K$_2$PdO$_3$ (C2/m, #12) was studied in evGW0@r²SCAN, where its calculated band gap equals 2.33 eV.

As measured, unstrained MgTe (phase not stated) has a band gap of 3.5 eV (approximate). Within DSH, MgTe (R-3m) (+1% uniaxial strain along [11-20]) is found to have a calculated band gap of 3.35 eV.